{"compound": "Ta3MoZn8", "space_group": "P3m1", "system": "Cu(Zn) center (site 1 of 4), 1 in 24", "method": "BEEF-vdW", "DOS near E_F (about ±0.4 eV) [states/eV per atom]": 0.432}
{"compound": "Co2Pd2Ni5", "space_group": "C2/m", "system": "(100) face, 5.1 Å film", "method": "PBEsol", "surface energy per unit area [J m-2]": 2.89}